| crystal | space group | functional | result |
|---|---|---|---|
| Ru1 Si1 Y2 | P21/m | r²SCAN | average Bader volume of Y 16.8 Å³; average Bader volume of Ru 28.9 Å³; average Bader volume of Si 25.4 Å³ |
| Pd1 Rh1 Sn1 Y1 | F-43m | r²SCAN | average Bader volume of Y 13.6 Å³; average Bader volume of Rh 21.1 Å³; average Bader volume of Pd 19.9 Å³; average Bader volume of Sn 20.0 Å³ |
| MnZr6I12 | R-3 | r2SCAN+rVV10 | average Bader volume of Mn 22.5 Å³; average Bader volume of Zr 16.0 Å³; average Bader volume of I 43.5 Å³ |
| Cd1 Cs1 F6 Pd1 | Imma | r²SCAN | average Bader volume of Cs 40.0 Å³; average Bader volume of Cd 14.8 Å³; average Bader volume of Pd 12.0 Å³; average Bader volume of F 15.6 Å³ |
| Ag1 Ba1 Cu1 S2 | Cmme | r²SCAN | average Bader volume of Ag 18.8 Å³; average Bader volume of Ba 25.9 Å³; average Bader volume of Cu 15.3 Å³; average Bader volume of S 25.1 Å³ |
| Ba2MgPoO6 | Fm-3m | r²SCAN | average Bader volume of Ba 22.0 Å³; average Bader volume of Mg 4.8 Å³; average Bader volume of Po 11.1 Å³; average Bader volume of O 13.8 Å³ |
| K3 Li1 Pa3 S8 | R-3m | r2SCAN+rVV10 | average Bader volume of K 21.6 Å³; average Bader volume of Li 4.2 Å³; average Bader volume of Pa 20.2 Å³; average Bader volume of S 34.7 Å³ |
| B7 Li3 O12 | P-1 | r²SCAN | average Bader volume of Li 3.3 Å³; average Bader volume of B 1.4 Å³; average Bader volume of O 15.3 Å³ |
| Li3MnV(P2O7)2 | P1 | r2SCAN+U | average Bader volume of Li 3.4 Å³; average Bader volume of Mn 10.1 Å³; average Bader volume of V 8.0 Å³; average Bader volume of P 2.8 Å³; average Bader volume of O 16.3 Å³ |
| Ti4TaAl5 | P4/mmm | r²SCAN | average Bader volume of Ti 13.0 Å³; average Bader volume of Ta 19.8 Å³; average Bader volume of Al 18.0 Å³ |
| Ba7 Bi1 O2 Sb2 | I4/mmm | r2SCAN+rVV10 | average Bader volume of Ba 29.2 Å³; average Bader volume of Bi 55.3 Å³; average Bader volume of Sb 58.9 Å³; average Bader volume of O 16.4 Å³ |
| LiNb3O8 (lithium triniobate) | C2/c | r²SCAN | average Bader volume of Li 3.3 Å³; average Bader volume of Nb 9.2 Å³; average Bader volume of O 13.4 Å³ |